Computed values

Q: What does WC give for KPbCl3 (Pm-3m, #221)?
A: The hole mass (harmonic mean over directions) is 0.185 m_e.

Q: What does DFT (PBE) give for W5Ge3 (I4/mcm, #140) (remark: doubtful: it includes the strain energy of another functional's geometry)?
A: The formation energy is 0.24 eV/atom.